Computed values

LiBiO$_{2}$ in P2$_{1}$/m, monoclinic by HSE06+D3(BJ) => electron effective mass 0.66 m_e
BaSrHfS$_{4}$ in Cmmm, orthorhombic, +1% biaxial strain parallel to (001) by r2SCAN (remark: doubtful) => electron effective mass 0.27 m_e